First-principles data

compound; space group; case; method; remark; result; lab value
BiSeBr; P3m1; -; RPA@r²SCAN; -; enthalpy of formation -0.6 eV/atom; -
Pb₂BiTaO₆; C2/m; ε_biax = -1% in the (100) plane; rev-vdW-DF2; -; average volume per atom 15 Å³ per atom; -
InGa4AsPSb3; P1; -; MGGAC; doubtful; effective mass of electrons 0.21 mₑ; -
GaCuS₂; R-3m; -; hybrid DFT (HSE06); -; theoretical band gap E_g 1.6 eV; GaCuS2 (chalcopyrite, I-42d): band gap = 2.38 eV (298 K)
MnPtSi2; P21; -; SOGGA; doubtful: it includes the strain energy of another functional's geometry; enthalpy of formation -0.6 eV/atom; -
KNp₂Te₆; Immm; ε_biax = +2% in the (001) plane; hybrid DFT (HSE06); doubtful: the k-points may have missed a band edge, or a crossing of bands; net magnetization 0.8 μB/atom; -
ZnAlSbSe; R3m; in the unit cell of CdAlSbSe; DFT (PBEsol); -; "elastic modulus C33 83.23 GPa; polycrystalline Poisson's ratio ν (Hill average) 0.210; polycrystalline longitudinal sound velocity 3.990 km s⁻¹; polycrystalline transverse sound velocity 2.417 km s⁻¹; Debye temperature from elastic wave velocities 260.1 K"; -
SrMnSO6; P312; -; DFT (r2SCAN); -; average volume per atom 12 Å³ per atom; -
Pd₂VMo₂Se₁₀; P-3m1; -; hybrid DFT (HSE06); -; net magnetization 0.1 μB/atom; -
Ba₅SnS₆; C2/m; -; AM05; doubtful; harmonic mean of the directional hole effective masses 1.660 mₑ; -
K₂CdSnI₆; R3; -; DFT (r2SCAN); -; effective mass of electrons 0.36 mₑ; -
RhHf; Pm-3m; -; PBEsol+DMFT; -; "long-time d-shell moment in the paramagnet (maximum over sites) 0.075 μ_B; max. instantaneous d moment 1.229 μ_B; mass enhancement m*/m 1.070"; -
PbHg₄S₅; I4/mmm; under an applied pressure of 1 GPa; GAM; -; mean density of states in a window of roughly ±0.2 eV centred on E_F 0.262 states/eV per atom; -
Hf₄CrCN₄; I4mm; -; MS0; -; average volume per atom 11 Å³ per atom; -
C₆H₁₄N₄O₄Se₂; P-1; -; PBEsol+D3(BJ); -; theoretical direct band gap 2.067 eV; -
K₃RbZnP₂; R3m; -; PET-MAD-S 1.6 (machine-learned potential); -; average volume per atom 35 Å³ per atom; -
Ca2PbCl6; P-31c; -; DFT-LDA; doubtful: it includes the strain energy of another functional's geometry; enthalpy of formation -2.1 eV/atom; -
PtCu₅Al₆; Cmmm; -; DFT (r2SCAN); -; average volume per atom 13 Å³ per atom; -
BiCrCl₆; C2; -; DFT-LDA; -; net magnetization 0.4 μB/atom; -
Cu₃Al₂GaSe₆; C2; in the unit cell of Cu₃Al₂InSe₆; HSE06+D3; -; theoretical band gap E_g 1.4 eV; -
MgMn₃Te₄; P-43m; -; DFT (r2SCAN); not the ground state; effective mass of electrons 2.37 mₑ; -
Ag₂HgSnSTe₃; Cc; -; PET-OMAD-S (machine-learned potential); -; B_0 44 GPa; -
InGa6P3Sb4; R3m; -; DFT (PBEsol); -; average volume per atom 26 Å³ per atom; -
ScHf₂Cr₉; R-3m; -; OFR2; doubtful: it includes the strain energy of another functional's geometry; enthalpy of formation 0.1 eV/atom; -
ZnO; P3m1; -; hybrid DFT (HSE06); -; "theoretical direct band gap 2.417 eV; median optical excitation energy 10.13 eV"; ZnO (P63mc): band gap = 3.2 eV (300 K)
In₂AlBN₄; Pm; -; PET-MAD-S 1.6 (machine-learned potential); -; average volume per atom 11 Å³ per atom; -
ordered NbS₀.₅Se₀.₅Te; P3m1; ordered, space group P3m1, 31% unlike pairs; rev-vdW-DF2; -; "mean density of states in a window of roughly ±0.4 eV centred on E_F 0.790 states/eV per atom; relative energy taking the P3m1 atomic ordering with 8% unlike-species pairs as zero 0.372 meV per atom"; -
LaEuAg₂Cu₂Ge₄; C222; in the unit cell of SrEuAg₂Cu₂Ge₄; DFT (PBEsol); -; "mean density of states in a window of roughly ±0.2 eV centred on E_F 0.767 states/eV per atom; spin polarisation near the Fermi level 62.02 %; largest local spin magnetic moment μ_spin 6.732 μ_B"; -
Pt8Al; I4/mmm; -2% uniaxial strain along [001]; MEAM (force field); -; "strain energy per atom 2.725 meV per atom; uniaxial stress (tension positive) -2.851 GPa"; -
Zr₂GeC MAX phase; -; ε_biax = +2.25% in the (0001) plane; WC; -; mean density of states in a window of roughly ±0.2 eV centred on E_F 0.401 states/eV per atom; -
Mn₄VFeSi₂N₂; I422; -; PET-OMat-S (machine-learned potential); -; B_0 181 GPa; -
C₁₂H₄Br₄O₂; P2₁/c; under an applied pressure of 6 GPa; HSE06+D3(BJ); -; theoretical direct band gap 1.439 eV; -